Computed values

Formula & Symmetry & Case & Method & Remark & Result \\
\hline
4H-silicon carbide & - & C-site Mg (MgC), 4H, C(k) site, q = +4, off-center Mg (vacancy-interstitial-like), no phonon-carrier scattering, orientational average & PBEsol (partly with r2SCAN force constants) + T-matrix and Boltzmann transport & the same calculation in r2SCAN missed its lab check on dopants that give free carriers; the defect's scattering is probably a little low; from a small supercell, whose images affect the defect strongly; rough, as an atom is too loosely held to be harmonic & critical defect concentration for a 10% drop in κ$_{L}$ at 300 K 2.4e+18 cm^-3; critical defect concentration for a 50% drop in κ$_{L}$ at 300 K 3.5e+19 cm^-3 \\
zinc-blende gallium(III) arsenide & F-43m & Ga-site Ge (GeGa), charge state +1, free-carrier scattering neglected & HSE06 (partly with r2SCAN force constants) + T-matrix and Boltzmann transport & the same calculation in r2SCAN missed its lab check on dopants that give free carriers; the defect's scattering is probably a little low & critical defect concentration for a 10% drop in κ$_{L}$ at 300 K 2e+20 cm^-3 \\
carbon & Fd-3m & substitutional Cl (ClC), net charge: +2, unpaired electrons: 1, free-carrier scattering omitted & r2SCAN + T-matrix and Boltzmann transport & this method missed its lab check on dopants that give free carriers; leaves out scattering by the defect's spin or reorientation & critical defect concentration for a 10% drop in κ$_{L}$ at 300 K 1.2e+18 cm^-3; critical defect concentration for a 50% drop in κ$_{L}$ at 300 K 1.7e+19 cm^-3 \\
α-aluminium oxide & R-3c & Al-site Li (LiAl), charge state -2, free-carrier scattering neglected, directionally averaged & PBEsol (partly with r2SCAN force constants) + T-matrix and Boltzmann transport & the same calculation in r2SCAN missed its lab check on dopants that give free carriers; the defect's scattering is probably a little low & critical defect concentration for a 10% drop in κ$_{L}$ at 300 K 9.3e+19 cm^-3 \\
indium gallium zinc oxide & R3m & In-site Al (AlIn), ordered structure, neutral defect, directionally averaged & PBEsol (partly with r2SCAN force constants) + T-matrix and Boltzmann transport & the same calculation in r2SCAN missed its lab check; the real, disordered material conducts heat much less well & critical defect concentration for a 10% drop in κ$_{L}$ at 300 K 1.4e+20 cm^-3 \\
w-aluminum nitride & - & Al-site Ga (GaAl), direction-averaged value for charge-neutral defects & PBEsol (partly with r2SCAN force constants) + T-matrix and Boltzmann transport & the same calculation in r2SCAN missed its lab check & critical defect concentration for a 10% drop in κ$_{L}$ at 300 K 7.6e+18 cm^-3; critical defect concentration for a 50% drop in κ$_{L}$ at 300 K 1.2e+20 cm^-3 \\